DFT results

At the rVV10 level, a sheet of Ga2TeSe [Pnma] (1 layer) shows an E_vac − E_CBM of 4.3 eV.